Calculated properties

Within rev-vdW-DF2//r2SCAN+rVV10, the reaction O-Si(NMe2)3* + NH3 → O-Si(NH2)(NMe2)2* + HNMe2 (co-reactant's ligand exchange; following O-H* + Si(NMe2)4 → O-Si(NMe2)3* + HNMe2; the grafted Si is bonded to one O of the surface) on (101)-oriented alpha-cristobalite SiO₂ with a silanol number of 4.9 OH/nm2 (all single silanols) (in-plane supercell area of 1.63 nm²) (remark: not checked against measurements) is found to have an energy change on reactant adsorption (adsorbed minus separated) of -0.65 eV, a ΔE from infinitely separated reactants to infinitely separated products of -0.02 eV, a reaction energy from separated reactants to separated products at the most favorable site found of -0.12 eV, a reaction energy ΔE from non-interacting reactants to adsorbed products, desorption not included of -0.57 eV and a ΔE_des (gaseous product) of 0.56 eV.

a supported 3-atom Bi cluster on hydroxylated m-HfO₂(1̄11) bearing 2.3 terminal and 2.3 bridging OH groups per square nanometre (no reaction with the surface) was studied in r2SCAN+rVV10 (remark: this method missed its lab check), where its heaped or upright form energy, taken relative to the flat-lying form equals -0.02 eV.

Within BEEF-vdW on rev-vdW-DF2 geometries, an ordered monolayer of the carboxylic acid C9H18O2 (R-COOH → RCOO* + H*, R = octyl, H* on a surface anion) on clean wurtzite ZnO(101̄0) slab (packing density 2.98 molecules/nm², 1 per supercell) (remark: not checked against measurements) is found to have a reaction energy per molecule relative to the uncoated surface and gas-phase molecules (negative = favorable) of -2.68 eV.

Within HSE06-D3(BJ)//r2SCAN+rVV10 with a CCSD(T) cluster correction, the etch step (*C)3Si• + CF4(g) → (*C)3SiF + CF3(g) (the dangling bond taking F from CF4) on 4H-SiC(0001):H (1 H per top Si) (simulation cell of 0.98 nm²) (remark: not checked against measurements; on the hexagonally stacked one of this polytype's two terraces) is found to have an energy change on adsorption of the intact reactant (negative if bound) of -0.12 eV, a relative energy of the separated products (separated reactants = 0) of -1.16 eV, an adsorbed product complex energy with respect to the isolated reactants of -1.31 eV and an E_des of the gaseous product of 0.15 eV.

A nearest-neighbor Si_Al–C_Al pair in alpha-aluminium oxide (R3̄c) (charge 0, atom: Si with 6 O at 1.76 to 1.87 Å, part of the defect) was studied in r2SCAN, where its QTAIM atomic charge of Si in the ground state equals 3.22 e.

The band of the wag of SiH2 bonded to two Ge (one mode per cell) at the reacting site before the step SiH2* → SiH* + H* (bridging neighbouring atoms of two dimers in one row (Ge and Ge)) on 1 ML Ge/Si(001)-2×1, otherwise clean (in-plane cell area of 2.4 nm²) was studied in PBEsol, where its ν̃_harm equals 592 cm⁻¹.

Within a mean-field microkinetic model on optB88-vdW//rev-vdW-DF2 (worse than guessing on published processes), the thermal ALD process Ni(PF₃)₄ → Si₂H₆ for NiSi on NiSi(010) with mixed Ni/Si termination, axes b < a < c (doses: 10 Pa for 2 s then 100 Pa for 10 s, with 5 s purges) (remark: this model missed its lab check; no growth of NiSi; that may be false, as this functional puts deposition too far uphill) is found to have a net Ni gain per ALD cycle at a substrate temperature of 100 °C of 0.00 atoms/nm², a net Si gain per ALD cycle at a substrate temperature of 100 °C of 0.00 atoms/nm², a net Ni gain per ALD cycle at a substrate temperature of 200 °C of 0.00 atoms/nm², a net Si gain per ALD cycle at a substrate temperature of 200 °C of 0.00 atoms/nm², a net Ni gain per ALD cycle at a substrate temperature of 300 °C of 0.00 atoms/nm² and a net Si gain per ALD cycle at a substrate temperature of 300 °C of 0.00 atoms/nm².

Within r2SCAN, a nearest-neighbor Na_Ca–La_Ca pair in cubic calcium difluoride (charge 0, atom: Na with 8 F at 2.35 to 2.51 Å, part of the defect) is found to have a QTAIM atomic charge of Na in the ground state of 0.91 e.

Randomly placed Cl atoms on Cu sites in Cu (Fm-3m) (12.0 per 100 lattice sites) was studied in PBEsol (remark: the lattice partly rebuilt itself on relaxing; a cell changed shape, which a film might not allow), where its crystal density equals 7.72 g/cm3 and its volume change relative to the perfect crystal with the same number of lattice sites (uncertainty at least 0.5 percentage points) equals 14.8 %.

The recoil ejection of H from the surface of (110)-oriented tungsten with 1.2 × 10¹⁴ hydrogen atoms/cm² added to its bare surface (outermost H atom with 3 H-W bonds to the surface, 3.276 eV recoil along the outward surface normal, 0.85 nm² cell, 0 K, single trajectory) was studied in r2SCAN molecular dynamics, where its ΔPE at 2.21 fs equals 0.54 eV, its ΔPE at 4.79 fs equals 1.56 eV, its ΔPE at 8.27 fs equals 2.51 eV, its ΔPE at 12.52 fs equals 2.86 eV and its ΔPE at 19.65 fs equals 3.05 eV.

Within PW6B95-D3(BJ)//ωB97X-D3(BJ), the gas-phase abstraction TaH3Cp2 + CH3 → TaH2Cp2 + CH4 (remark: the same calculation in ωB97M-V missed its lab check on activation energies; strong spin-orbit coupling is left out) is found to have an activation enthalpy at 298 K relative to the separated reactants on the doublet surface of 0.9 kJ/mol.

Within RPBE//rev-vdW-DF2, HCO* → CH* + O* on Mo(110) precovered with 10.7 O/nm² (in-plane cell area 1.12 nm²) (remark: the layer has a lower arrangement that the search missed) is found to have a reaction barrier measured from the adsorbed reactant of 0.65 eV, a reverse reaction barrier with respect to separately adsorbed products of 1.93 eV and a ΔΔE_TS (covered − clean, each vs. gas phase) of 0.83 eV.

the gas-phase reaction MoCp2 + SiH3NHSiH3 → MoH(N(SiH3)2)Cp2 (second reactant: a molecular model of an imide bridge; surface modeled: silicon nitride) was studied in ωB97X-D3(BJ), where its entropy of activation at 298 K with respect to the free reactants (singlet channel, 1 bar standard state) equals -211.1 J/(mol K) and its ZPE contribution to ΔH‡ relative to the separated reactants on the singlet surface equals 3.3 kJ/mol.

Ge-site-doped SiGe (F-43m) with 7.3×10²⁰ Zn atoms per cm³ (3.12% of that sublattice) (ordered alloy, periodic dopants in charge state q = 0, undoped lattice parameters from r2SCAN, w/o SOC) was studied in TASK on r2SCAN geometries (remark: not checked against measurements), where its Ω_cell × rms hole–dopant matrix element Mkk′ for k and k′ 0.57 Å⁻¹ apart at 0.34 eV from the band edge equals 160 eV Å³.

Within PBEsol on r2SCAN geometries, migration of the niobium interstitial in ruthenium monosilicide (Pm3̄m) (remark: not checked against measurements; a lower path may be missing) is found to have an activation energy for migration within the (100) plane of 2.30 eV, a migration barrier in all three dimensions of 2.33 eV, a formation energy of the highest transition state for Nb migration, referenced to bulk Nb of 9.40 eV and an Em for the direct interstitial mechanism, solute never residing on a host site of 1.27 eV.

Within r2SCAN on HSE06 geometries, Co on La's site in hexagonal La2O3 (P-3m1) (charge +1, spin 5/2, about C3v symmetry, nucleus: La with 7 O at 2.36 to 2.67 Å, 3.99 Å from the atom with the most spin, mean of 6 alike) (remark: hardly checked against measurements for such a metal; the isotropic part lacks core polarization) is found to have a ¹³⁹La isotropic hyperfine coupling constant of 4.07 MHz and a ¹³⁹La dipolar hyperfine term A_dip (A∥ = A_iso + 2A_dip) of 0.96 MHz.

An O atom (neighbours Ga at 1.89 Å (which has 5 O), Ga at 2.00 Å (5 O), In at 2.18 Å (7 O), In at 2.29 Å (6 O)) in amorphous InGaO_x (In/Ga = 1/1) (quenched structure 8, no defects) was studied in r2SCAN (remark: not checked against measurements; a learned potential made the glass), where its O 1s XPS binding energy shift (initial-state approximation) referenced to the mean of all O sites in the defect-free film equals -0.09 eV.

Within r2SCAN+rVV10//rev-vdW-DF2, the reaction Mo((CH3)3CN)2(N(CH3)2)2* → Mo((CH3)3CN)(N(CH3)2)2* + (CH3)3CN* on Si-terminated Mo5Si3(110) (remark: the same calculation in rev-vdW-DF2 missed its lab check) is found to have a reaction barrier measured from the adsorbed reactant of 0.98 eV and an ETS − E(gas-phase reactant) of -1.62 eV.

acid hydrolysis of the Si–O bond in the SiO₂ cluster model SiF₃-OSiH₃ by aqueous H₃O⁺ (2 additional explicit water molecules, 1 M etchant, associative mechanism) was studied in ωB97M-V/C-PCM//B3LYP-D4 (remark: this method missed its lab check; the vibrations don't confirm a saddle; probably too high, as the hydronium must stay beside the bond), where its G_rel of the 1st TS (forming Si–O bond, 25 °C, zero at separated reactants) equals 71.9 kJ/mol.

A nearest-neighbor Ti_Mg–Ga_Mg pair in periclase (magnesia) (global-minimum configuration found for each charge state) was studied in r2SCAN (remark: not checked against measurements), where its (1+/1-) charge transition level above the VBM equals 4.75 eV, its pressure derivative of the (+1/-1) level position above the valence-band maximum equals 38 meV/GPa and its d[EC − ε(+1/-1)]/dP equals 23 meV/GPa.

O₃ on Cl/Ru(0001) at an Cl precoverage of 5.9 atoms/nm² (in-plane cell area 1.02 nm²) was studied in rev-vdW-DF2 (remark: this method missed its lab check on clean surfaces; an adsorbed state may be short-lived; it may split as it lands), where its adsorption energy E_ads (negative = bound) equals -2.84 eV.

Within r2SCAN+rVV10, the etch step (*N)2(*NH)SiF + HF(g) + H2O(g) → (*N)2SiF2 + *NH2 + H2O(g) (HF breaking the Si-N back bond (to *NH), with H2O as the proton's relay) on a-Si₃N₄ with 4.3 NH₂/nm² and 4.3 NH/nm² (central Si with r(Si–F) = 1.61 Å and r(Si–N) = 1.70, 1.78, 1.82 Å before reaction, scissile bond 1.70 Å, A_cell = 1.16 nm²) (remark: one patch of a glass that a learned potential made; one site of one small amorphous model; the surface is metastable, as it has a lower form) is found to have a highest occupied level of the slab relative to the vacuum level before reaction of -4.74 eV and a lowest unoccupied orbital energy of the initial slab on the absolute vacuum scale of -0.89 eV.

a single Nb atom adsorbed on monolayer WSe₂ was studied in PBEsol (remark: the same calculation in r2SCAN+rVV10 missed its lab check on metal adatoms; a closer site of lower spin may have been missed; the adatom is metastable, as it's lower once it enters or rearranges the surface), where its atomic adsorption energy with respect to the isolated atom (negative means binding) equals -2.249 eV.

Within HSE06, a nearest-neighbor v_O–Li_Ga pair in monoclinic gallia (charge -1, spin 1/2, on the O site with 3 Ga at a mean 1.91 Å and the Ga site with 6 O at a mean 2.00 Å, about C1 symmetry, nucleus: O with 3 Ga at 1.85 to 1.91 Å, 3.45 Å from the atom with the most spin) (remark: this charge is never the stable one) is found to have a ¹⁷O Fermi contact term of -14.2 MHz, an anisotropic ¹⁷O hyperfine coupling constant b (A∥ = a + 2b) of -2.21 MHz, a nuclear quadrupole coupling constant of ¹⁷O of 6.89 MHz, a quadrupolar asymmetry parameter ηQ of 0.17, a Voronoi atomic spin population ρ of 0.018 electrons and an atomic s spin population ρs (PAW sphere) of 0.002 electrons.

Cl loss from SiH₃Cl* to give SiH₃* and Cl* on the Si-terminated (112) facet of tetragonal-phase WSi₂ already carrying 12.9 O adatoms per nm² (in-plane cell area 1.24 nm²) was studied in r2SCAN+rVV10//rev-vdW-DF2 (remark: the same calculation in rev-vdW-DF2 missed its lab check on clean surfaces' barriers; the surface itself rearranges; may include a further rebuilding of the surface), where its reverse reaction barrier with respect to separately adsorbed products equals 2.08 eV and its ETS − E(gas-phase reactant) equals 1.12 eV.

B-site-doped BP (F-43m) with 6.7×10²⁰ Si atoms per cm³ (1.56% of that sublattice) (periodic dopants in charge state q = 0, undoped lattice parameters from r2SCAN, w/o SOC) was studied in TASK on r2SCAN geometries (remark: not checked against measurements), where its VBM energy of the doped crystal relative to the pristine VBM, after alignment at the host cores equals -0.025 eV, its retained spectral weight at the valence band maximum (VBM) equals 100 %, its Si character at the top of the valence band equals 0.5 %, its ΔEC on doping (host-core aligned) equals -0.074 eV, its band-unfolding weight of the CBM state equals 98 % and its Si share of the CB edge equals 1.9 %.

a bilayer of GaSe-type Ga2SSe (Se-Ga-Ga-S from the bottom) on HfS2 in AbC CbbC stacking (anion positions in capital letters, lowest plane first, strained to remove the lattice mismatch) was studied in optB86b-vdW (remark: not checked against measurements; sensitive to the choice of valence shells), where its energy relative to AbC AccA stacking equals 67.09 meV per unit cell and its spacing of the atomic planes bounding the van der Waals gap equals 3.634 angstrom.

Within r2SCAN with semicore states, an O atom (bonded to 2 Ga and 1 Zn at 1.87 to 1.94 Å) in amorphous 2:3:1 indium-gallium-zinc oxide (quenched structure 4, no defects) (remark: such values missed their lab check; a learned potential made the glass; the sign means little, as η is near 1) is found to have a ¹⁷O QCC (C_Q) of 5.43 MHz.

Within HSE06 on r2SCAN geometries, interstitial Co in amorphous AlN (EF = E_CBM − Eg/2) (remark: not checked against measurements; a learned potential made the glass) is found to have an equilibrium charge state of 1 e.

Within optB88-vdW//rev-vdW-DF2, the reaction Al(acac)(CH3)2* → Al(CH3)2* + acac* on Al/Cu-terminated θ-CuAl2(101) (acac: acetylacetonate) (remark: the same calculation in rev-vdW-DF2 missed its lab check; the barrier may be far too high, as the path may not begin at the reactant's lowest pose; DFT didn't follow the whole path) is found to have a reaction barrier measured from the adsorbed reactant of 0.73 eV and an ETS − E(gas-phase reactant) of -0.58 eV.

Within r2SCAN+rVV10//rev-vdW-DF2, the bond-breaking step that turns adsorbed AlH₃ into adsorbed AlH₂ plus hydrogen adatom on Al/Ru-terminated RuAl(110) (remark: this method puts whole depositions too far uphill; the slab's lower magnetic state isn't used) is found to have a reaction energy with each species adsorbed separately of 0.02 eV.

the aqueous cleavage of the Si-P bond of SiF3-PH2 (a cluster model of phosphorus-doped silicon) by F⁻ (3 further explicit waters, etchant at 1 mol/L, associative path) was studied in ωB97M-V/C-PCM//B3LYP-D4 (remark: this method missed its lab check), where its Gibbs free energy of association of the separated reactants into the reactant complex at 25 °C equals 43.2 kJ/mol, its Gibbs free energy of the first intermediate (adduct) relative to the separated reactants at 25 °C equals -28.6 kJ/mol, its ΔG‡(TS2) with respect to the separated reactants for Si–O bond formation at 25 °C equals -15.2 kJ/mol, its free energy of intermediate 2 (an adduct) with respect to the isolated reactants at 25 °C equals -19.8 kJ/mol, its Gibbs free energy of the third transition state (Si–P cleavage with 3 H transfers) relative to the separated reactants at 25 °C equals 31.4 kJ/mol and its relative Gibbs energy of the post-reaction complex (25 °C, separated reactants as zero) equals -117.0 kJ/mol.